Calculated properties

r²SCAN molecular dynamics gives the recoil ejection of Ru from the surface of initially bare Ru(0001), then modified (added O: 4.0 per nm²) (kick along the outward normal to the Ru atom, which has 9 Ru-Ru and 1 Ru-O bonds to the surface and lies 1.13 Å below the highest atom, 0.76 nm² cell at 0 K, one trajectory after a recoil of 9.804 eV) a magnetic moment within the Ru's atomic spheres (at 127.15 fs) of 3.14 μB and a magnetic moment within the Ru's atomic spheres (at 163.15 fs) of 3.30 μB.
r²SCAN molecular dynamics gives the recoil ejection of Ru from the surface of clean RuAl(110) surface (kick along the outward normal to the Ru atom, which has 4 Ru-Ru and 6 Ru-Al bonds to the surface and is outermost, 1.00 nm² cell at 0 K, one trajectory after a recoil of 7.863 eV) a magnetic moment within the Ru's atomic spheres (at 14.7 fs) of 1.02 μB, a magnetic moment within the Ru's atomic spheres (at 27.36 fs) of 1.89 μB, a magnetic moment within the Ru's atomic spheres (at 44.26 fs) of 2.46 μB, a magnetic moment within the Ru's atomic spheres (at 63.91 fs) of 2.74 μB, a magnetic moment within the Ru's atomic spheres (at 83 fs) of 2.86 μB and a magnetic moment within the Ru's atomic spheres (at 114.17 fs) of 3.00 μB.